Simulation summary

| Crystal | System | Method | Remark | Result |
|---|---|---|---|---|
| clean W(110) surface | surface W atom (bonded to 10 W, and to Br of the adsorbate; level with the adsorbate-free surface's top heavy atom; one of 4 alike) beside reacted TiBr4 (split into Br2Ti (on W) and 2 × Br (on W)), 0.88 nm⁻² coverage | r2SCAN ΔSCF on r2SCAN+rVV10 geometries | its lab check passed, but had no case like this; other products may be lower | core-level W 4f7/2 binding energy (from the Fermi level, calibrated to one measured line) 31.19 eV; core-level W 4f7/2 binding-energy shift (relative to the substrate's own line) -0.20 eV; initial-state part of the W 4f7/2 shift (relative to the substrate's own line) -0.06 eV; final-state (screening) part of the W 4f7/2 shift (relative to the substrate's own line) -0.14 eV |
| amorphous In-Ga-Zn oxide (In:Ga:Zn = 2:3:1) | Ga atom (with a share of the trapped electrons; neighbours O at 1.87, 1.89 and 1.93 Å; nearest metal In at 2.69 Å; 1.6 Å from the defect) at an O vacancy (charge 0; the missing O was bonded to 1 In and 2 Ga; nearest metals Ga at 1.6 Å, In at 1.7 Å, Ga at 2.8 Å, Ga at 3.2 Å and Ga at 3.6 Å) | r2SCAN | not checked against measurements; a learned potential made the glass; includes a lasting rearrangement of the glass; with the core hole its sign may differ | initial-state Ga 1s binding-energy shift (relative to its element's mean in the defect-free film) 0.23 eV; initial-state Ga 1s binding-energy shift (relative to the same atom without the defect) 0.14 eV |